CdHgBr₂I₂ [P-4m2] by optB88-vdW => effective mass of electrons 0.25 m_e
AlB3N3As [Pmm2] by PBE+D3(BJ) => effective mass of electrons 0.55 m_e
KS₃Cl [R3m] by GGA-PBEsol (remark: doubtful) => effective mass of electrons 2.27 m_e
Sn₂Ge₂SSe₃ [Pm] by rVV10 => effective mass of electrons 0.36 m_e